AlGaCl6, zinc on the gallium site in a sheet, on 1 of 4 sublattice sites by DFT-PBEsol -> ΔE_sub 2.13 eV
PdNiGeSi (P21/m), (001)-oriented surface, 18.0 Å thin film by DFT-PBEsol -> near-Fermi-level density of states (DOS, window half-width ≈ 0.2 eV) 0.362 states/eV per atom
YAl3N4 (Pmmm) by DFT-PBEsol -> average volume per atom 10.0 Å^3/atom
InGaSSe (P63mc), atomically thin sheet, N = 4 layers by PBE+D3(BJ) -> cleavage energy Ecl 0.30 J/m2